crystal, system, theory, remark, result
"SiOCH model surface of methylated a-SiO2 (2.8 Si-CH3/nm², 1.4 OH/nm²)", "reaction O-H* + Ru(tmm)(CO)3 → O-Ru(CO)3(tmm·H)* (Ru(tmm)(CO)3 = tricarbonyl(trimethylenemethane)ruthenium) at a full inhibitor layer of (tert-butyl)(dimethylamino)dimethylsilane (bound by SiMe2(tBu)(NMe2) + H* → SiC6H15* + C2H7N; 0.7 per nm²), 1.45 nm² of surface per supercell", optB88-vdW//r2SCAN+rVV10, not checked against measurements; one patch of a glass that a learned potential made; the slab may have a lower form, "transition-state energy (relative to the separated reactants) 0.98 eV; activation barrier (from the adsorbed state) 1.75 eV; shift of the transition-state energy by the inhibitor (inhibited less uninhibited surface, each at its best site) 0.76 eV; reaction energy (from the separated reactants to the adsorbed products) 0.06 eV"
clean (0001) surface of ruthenium, "reaction Ru(tmm)(CO)3 → C7H5O3Ru* + H* (by C-H scission; Ru(tmm)(CO)3 = tricarbonyl(trimethylenemethane)ruthenium) at a full inhibitor layer of imidazole (bound by imidazole → C3H3N2* + ½ H2; 4.4 per nm²), 1.57 nm² of surface per supercell", optB88-vdW//r2SCAN+rVV10, "not checked against measurements; the inhibitors move aside, over an unknown barrier; the top may be a constrained point on the way into the layer", "transition-state energy (relative to the separated reactants) 0.42 eV; shift of the transition-state energy by the inhibitor (inhibited less uninhibited surface, each at its best site) 3.14 eV"
bare W(110), "reaction MoOCl4 → MoOCl3* + Cl* at a full inhibitor layer of butanethiol (bound by BuSH → C4H9S* + ½ H2; 6.1 per nm²), 1.48 nm² cell", rev-vdW-DF2//r2SCAN+rVV10, "not checked against measurements; the inhibitors move aside, over an unknown barrier; the top may be a constrained point on the way into the layer", transition-state energy (relative to the separated reactants) 1.19 eV
a-HfO2 with a surface OH coverage of 6.7 per nm², "reaction [C2H5O]* + Hf(MeCp)2Me(OMe) → Me* + [C2H5O]Hf(MeCp)2(OMe) (Hf(MeCp)2Me(OMe) = methoxo(methyl)bis(methylcyclopentadienyl)hafnium) at a full inhibitor layer of ethanol (bound by EtOH + OH* → C2H5O* + H2O; 5.9 per nm²), less one molecule per cell,, 1.19 nm² of surface per supercell", HSE06-D3(BJ)//r2SCAN+rVV10, "not checked against measurements; from a constrained structure, not a true saddle; one patch of a glass that a learned potential made", transition-state energy (relative to the separated reactants) 1.82 eV; activation barrier (from the adsorbed state) 2.86 eV
"F/TiN(111) (1 ML, adsorbed at the next-layer N sites)", "reaction MoOCl4 → MoCl4* + O* (in which further bonds part too), 0.93 nm² of surface per supercell", rev-vdW-DF2//r2SCAN+rVV10, r2SCAN+rVV10 missed its lab check on barriers; a structure isn't fully relaxed; its electronic state is in doubt; other bonds change too; the path was followed in a higher electronic state; the saddle may be that of another motion, transition-state energy (relative to the separated reactants) -0.12 eV; largest barrier from a minimum on the path itself 1.19 eV
clean (111) surface of copper, "reaction HfCpCl3 → Hf(C5H5)Cl2* + Cl* (HfCpCl3 = trichloro(cyclopentadienyl)hafnium) at a full inhibitor layer of acetic acid (bound by AcOH → C2H3O2* + ½ H2; 6.7 per nm²), less one molecule per cell,, 1.48 nm² of surface per supercell", r2SCAN+rVV10, "not checked against measurements; the inhibitors move aside, over an unknown barrier; the top may be a constrained point on the way into the layer", "transition-state energy (relative to the separated reactants) -0.92 eV; shift of the transition-state energy by the inhibitor (inhibited less uninhibited surface, each at its best site) 0.17 eV"